{"formula": "orthorhombic Y4Co19Ir", "sg": "Amm2", "xc": "r2SCAN", "D_calc [g/cm3]": 8.19, "energy relative to competing phases [meV per atom]": 50, "energy of cohesion [eV per atom]": 4.83, "Fermi-level density of states [per eV per atom]": 0.80}
{"formula": "Li3Cu3MgNiO8", "sg": "R-3m", "xc": "r²SCAN+U", "maximum magnetic moment on an individual atom [μB]": 1.72, "volume magnetization μ_0M [T]": 0.67, "energy advantage of parallel spin alignment over the best alternative arrangement [meV per magnetic atom]": 6.8}
{"formula": "TmSc3O6", "sg": "R3", "xc": "r2SCAN", "remark": "4f moments left out", "magnetic moment [Bohr magnetons per atom]": 0.00}
{"formula": "rhombohedral GdCuO3", "sg": "R-3c", "xc": "r²SCAN+U", "calculated electronic band gap [eV]": 0.92}
{"formula": "tetragonal CuZn2GaTe4", "sg": "I-42m", "xc": "r²SCAN+rVV10", "magnetic moment [Bohr magnetons per atom]": 0.00}
{"formula": "orthorhombic Mn3FeBe2B4", "sg": "Amm2", "xc": "r2SCAN", "remark": "the magnetic order is undecided", "maximum magnetic moment on an individual atom [μB]": 1.30, "volume magnetization μ_0M [T]": 0.00, "absolute value of the spin polarization at E_F [%]": 0.00, "energy advantage of parallel spin alignment over the best alternative arrangement [meV per magnetic atom]": -3}
{"formula": "trigonal RbCr3O8(0001) slab", "sg": "P-3", "xc": "r2SCAN", "surface energy γ [J/m^2]": 0.26}
{"formula": "hexagonal FePtGa", "sg": "P6_3/mmc", "xc": "r2SCAN", "D_calc [g/cm3]": 12.44, "energy relative to competing phases [meV per atom]": 87, "energy of cohesion [eV per atom]": 4.78, "Fermi-level density of states [per eV per atom]": 0.54}